Calculated properties

optB88-vdW//rev-vdW-DF2 predicts that the reaction Ti(N(CH3)2)2(NH2)Cl* + H* → Ti(N(CH3)2)2(NH2)* + HCl* on N/Ti-terminated TiN(100) (remark: the same calculation in rev-vdW-DF2 missed its lab check; the saddle is only one stage's, and another may be higher; freeing the products takes more than this barrier; DFT didn't follow the whole path; a reactant or product has no intact minimum) has a reaction barrier referenced to the separately adsorbed reactants of 2.46 eV. PBEsol (partly with r²SCAN force constants) + T-matrix and Boltzmann transport gives a Br dopant on an As site in zinc-blende InAs (charge state +2, free-carrier scattering neglected, defect concentration 1 × 10²⁰ cm⁻³) (remark: the same calculation in r2SCAN missed its lab check on dopants that give free carriers; the host's gap nearly or wholly closes in this functional) an average mass-only phonon-defect scattering rate at 0.5 THz of 0.00015 ns⁻¹, an average mass-only phonon-defect scattering rate at 1 THz of 0.0045 ns⁻¹, an average mass-only phonon-defect scattering rate at 1.5 THz of 0.066 ns⁻¹ and an average mass-only phonon-defect scattering rate at 2 THz of 0.039 ns⁻¹. HSE06 on r²SCAN+rVV10 geometries gives polar orthorhombic (Pca21) HfO2 with In on 6.25% of the cation sites and compensating vacancies on 1.56% of the O sites ((111) film at -2% biaxial strain, one quasi-random Hf30In2O63 cell, lowest unconstrained path found for polarization reversal in 32 formula units) a computed VBM–CBM gap (at the transition state) of 5.29 eV. DFT-r2SCAN gives an O atom (neighbours Zn at 1.98 Å (which has 5 O), In at 2.05 Å (5 O), In at 2.14 Å (6 O), In at 2.21 Å (6 O)) in amorphous In-Ga-Zn oxide (In:Ga:Zn = 1:3:2) (defect-free, quenched sample 6) (remark: not checked against measurements; a learned potential made the glass) an initial-state contribution to the O 1s binding energy shift from the average over O atoms in the defect-free film of -0.02 eV. r²SCAN ΔSCF on r²SCAN+rVV10 geometries gives an O atom (bonded to C, and to In of the surface; accepting an H bond from O) of intact adsorbed acetylacetone (enol) on C-type (bixbyite) In2O3(111) without adsorbates (coverage = 0.56/nm2) (remark: not checked against measurements; at best metastable, as a reacted form is lower) a ΔBE(O 1s) relative to gas-phase acacH (O bonded to C) of -0.99 eV, an initial-state part of the O 1s shift (relative to O bonded to C in gaseous Hacac) of 0.37 eV and a screening (final-state) part of the O 1s binding-energy shift vs. O bonded to C in gas-phase acetylacetone of -1.36 eV. DLPNO-CCSD(T)/CBS//B3LYP-D4 plus ωB97M-V/SMD solvation predicts that Si-N bond scission by aqueous HF in SiF3-N(SiH3)2 (a model cluster for Si3N4) (no further explicit waters, etchant at 1 mol/L, associative path) (remark: this method missed its lab check; the change with temperature is unreliable; ωB97M-V's Si-N barriers are far below those from measured etch rates) has a decadic logarithm of the Eyring–Polanyi rate per bond in s⁻¹ at 80 °C with etchant at 1 mol dm⁻³ of -4.0. DFT-r2SCAN gives SiC in P63mc, hexagonal (B4 structure, tensile axis ∥ [10-10], uniaxial stress state) a smallest Christoffel matrix eigenvalue ρv² over all directions at 15% tensile strain of 107.0 GPa. LAK on r²SCAN geometries gives an O atom (bonded to 3 In and 1 Ga; to 3 In and 1 Zn without the defect; 3.61 Å from the defect) at an O vacancy holding one H (charge -1; as H on metal; the missing O was bonded to 1 In, 1 Ga and 2 Zn; nearest metals In at 1.7 Å, Zn at 2.1 Å, Zn at 2.2 Å, Ga at 2.6 Å and Ga at 3.5 Å) in amorphous indium gallium zinc oxide with an atomic ratio of In:Ga:Zn = 1:1:2 (remark: such values missed their lab check; a learned potential made the glass; metals trap two of the electrons, and in HSE06 such forms are almost never as stable as charge +1) a C_Q(¹⁷O) of 2.53 MHz. HSE06 on r²SCAN geometries predicts that an O atom (bonded to 2 Ga and 1 Zn; 3.26 Å from the defect) at an O vacancy (charge 0; the missing O was bonded to 3 Ga; nearest metals Ga at 1.3 Å, Ga at 1.8 Å, Ga at 2.9 Å, Zn at 3.4 Å and Ga at 3.5 Å) in amorphous gallium-zinc oxide (2:1 Ga:Zn) (remark: such values missed their lab check; a learned potential made the glass; includes a lasting rearrangement of the glass) has a C_Q(¹⁷O) of 5.70 MHz. LAK with a full core hole on r²SCAN geometries gives an O atom (neighbours Ga at 1.87 Å (which has 4 O), Zn at 1.96 Å (4 O), In at 2.21 Å (6 O), In at 2.59 Å (6 O)) in amorphous In-Ga-Zn oxide (In:Ga:Zn = 2:1:1) (defect-free, quenched sample 7, 1 eV broadening, energy scale calibrated to ZnO's measured peak) (remark: such values missed their lab check; a learned potential made the glass) an O K-edge onset energy (σ = 0.25 Mb) of 532.03 eV, a center of gravity of the O K-edge absorption from 528 to 548 eV of 538.39 eV, a X-ray absorption peak energy Ep (O K edge, 1st of 3 peaks) of 533.5 eV, an energy of the 2nd of 3 peaks in the O K-edge XANES of 536.5 eV and an energy position of peak 3 of 3 in the O K-edge absorption spectrum of 538.5 eV. r²SCAN on HSE06 geometries gives a defect pair of a N dopant on an O site and a vacancy on the O sublattice in tetragonal GeO2 (charge 0, spin 1/2, about C2v symmetry, nucleus: Ge with 1 N at 1.88 Å and 5 O at 1.90 to 1.98 Å, 6.25 Å from the atom with the most spin) (remark: this charge is never the stable one) a germanium-73 quadrupole coupling constant (QCC) of -14.1 MHz and a net spin within the atom's Voronoi cell of 0.026 electrons. r²SCAN ΔSCF gives an O atom (neighbours Ga at 1.93 Å (which has 5 O), Ga at 1.94 Å (4 O), Ga at 1.97 Å (3 O), Zn at 2.25 Å (6 O); 2.79 Å from the defect) at an O vacancy holding one H (charge -1; as H on metal; the missing O was bonded to 3 Ga; nearest metals Ga at 1.6 Å, Ga at 1.7 Å, Ga at 2.1 Å, Ga at 3.2 Å and Ga at 3.6 Å) in amorphous Ga-Zn oxide (Ga:Zn = 5:1) (remark: not checked against measurements; a learned potential made the glass; metals trap two of the electrons; without the cell's charged background, about 0.2 eV higher per unit of positive charge) an O 1s core-level shift (CLS) from the mean O binding energy in the pristine film of 0.22 eV.